Calculations on HfTa₁₅O₃₅ [Amm2] (wavelength: 633, thickness: 10) with r2SCAN, from the optical spectrum yield an ω_p,intra of 3.67 eV.
Calculations on NbW₂Al [P4₂/mmc] (wavelength: 633, thickness: 10) with PBEsol, from the optical spectrum yield an ω_p,intra of 2.90 eV.
With r2SCAN, from the optical spectrum, we obtain for Y₂TiAl₃ [R3̄m] an ω_p,intra of 1.59 eV.
Calculations on HfWB₄ [Immm] (wavelength: 633, thickness: 10) with PBEsol, from the optical spectrum yield an ω_p,intra of 6.77 eV.
Calculations on MgPtP [F-43m] with r2SCAN, from the optical spectrum yield an ω_p,intra of 5.89 eV.
Calculations on LiZnIn [Pmma] with r2SCAN, from the optical spectrum yield an ω_p,intra of 5.35 eV.
With PBEsol, from the optical spectrum, we obtain for Na₇InS₃ [I4/mmm] (wavelength: 633, thickness: 10) an ω_p,intra of 3.02 eV.
Calculations on Ca₂Pd₂Ge [Fdd2] with r2SCAN, from the optical spectrum yield an ω_p,intra of 1.90 eV.
With r2SCAN, from the optical spectrum, we obtain for AuSn₃Sb₆ [R3̄m] an ω_p,intra of 6.54 eV.
With r2SCAN, from the optical spectrum, we obtain for Hf₅Te₄ [I4/m] an ω_p,intra of 2.70 eV.
With r2SCAN+rVV10, from the optical spectrum, we obtain for KNaSn [P6₃/mmc] an ω_p,intra of 4.75 eV.
Calculations on BaSi3 [P63/mmc] with r2SCAN+rVV10, from the optical spectrum yield an ω_p,intra of 6.06 eV.
Calculations on HfCu₂P₂ [P3̄m1] with r2SCAN, from the optical spectrum yield an ω_p,intra of 2.59 eV.
With r2SCAN, from the optical spectrum, we obtain for Sc2Ni4Pd2B [P4/mmm] an ω_p,intra of 2.76 eV.
With PBEsol, from the optical spectrum, we obtain for Li3BaCd2 [P6/mmm] (wavelength: 555, thickness: 10) an ω_p,intra of 4.15 eV.
With r2SCAN, from the optical spectrum, we obtain for Ba₅Mg₄₄P₁₀ [Cmmm] (wavelength: 800, thickness: 10) an ω_p,intra of 4.14 eV.